[HSE06] Pt3Al [P4/mbm], Co substituting for Al, 1 in 8: energy of substitution = 2.1 eV
[PET-MAD-S 1.6 (machine-learned potential)] InGaAl3P5 [P1], Ge substituting for Al (site 2 of 3), 1 in 12: energy of substitution = 1.5 eV
[MACE-MPA-0 (machine-learned potential)] orthorhombic GaPt₇Ca₂P₃ [F222], S_P defect (4-fold site), sublattice concentration 1/12: energy of substitution = 0.3 eV
[LDA] monoclinic Al₃Ga₂Mg₂ [C2/m], Si_Ga defect, sublattice concentration 1/8 (remark: doubtful: it includes the strain energy of another functional's geometry): energy of substitution = 0.2 eV
[PBEsol] monoclinic HgAg₂SiSe₃Te [Cm], Br_Se defect (site 2 of 2), sublattice concentration 1/12: energy of substitution = 0.1 eV
[HSE06] hexagonal Mo₃Cs₂As₃ [P6̄m2], Ge_As defect (site 2 of 2), sublattice concentration 1/12: energy of substitution = 1.1 eV
[PBEsol] tetragonal GaRh₉W₂ [P4/mmm], Ta_W defect, sublattice concentration 1/8: energy of substitution = -1.2 eV
[r2SCAN+rVV10] rhombohedral Al₃RhMg₂ [R3̄m], Ru_Rh defect, sublattice concentration 1/4: energy of substitution = 0.6 eV
[PBEsol] tetragonal NiIrBaSi₂ [I4̄m2], Mn_Ir defect, sublattice concentration 1/5: energy of substitution = 1.1 eV
[vdW-DF-cx] trigonal Rh₂MoZr₃ [P3̄m1], Pd_Rh defect (site 1 of 3), sublattice concentration 1/12 (remark: doubtful: it includes the strain energy of another functional's geometry): energy of substitution = 0.5 eV
[r2SCAN+rVV10] tetragonal Zn₂Pd₉Hf [P4/mmm], Cu_Pd defect (site 3 of 4), sublattice concentration 1/18: energy of substitution = 0.0 eV
[r2SCAN+SOC] Ti2AlC MAX phase [P63/mmc], F substituting for C, 1 in 8 (remark: doubtful: it includes the strain energy of another functional's geometry): energy of substitution = -1.2 eV
[r2SCAN] rhombohedral Sn₄Ni₂Co [R3̄m], Zn_Ni defect, sublattice concentration 1/8: energy of substitution = 0.6 eV
[vdW-DF2] tetragonal Pd₂Ge [I4/mmm], Ga_Ge defect, sublattice concentration 1/8 (remark: doubtful: it includes the strain energy of another functional's geometry): energy of substitution = -0.3 eV
[r2SCAN+rVV10] γ′-Co₃Ta, Sr_Ta defect, sublattice concentration 1/8: energy of substitution = 5.6 eV
[r2SCAN+rVV10] rhombohedral In₂NiGeO₆ [R3], Al_Ge defect, sublattice concentration 1/4 (remark: doubtful: it includes the strain energy of another functional's geometry): energy of substitution = -2.2 eV